First-principles data

parallel-aligned van der Waals bilayer of MoSi2N4 with an AbBcBbA bottom layer and a BcCaCcB top layer, under 1 GPa of vertical compressive stress, atomic planes lettered upward, capitals mark anions; rev-vdW-DF2 (remark: not checked against measurements); interlayer spacing between the facing atomic planes 2.902 Å; electrostatic potential step (vacuum above minus below) 169.0 mV; interlayer shear mode of rigid layers 20.0 cm-1; interlayer breathing mode of rigid layers 38.0 cm-1; mean electrostatic potential at the upper layer's atoms minus the lower's 164.7 mV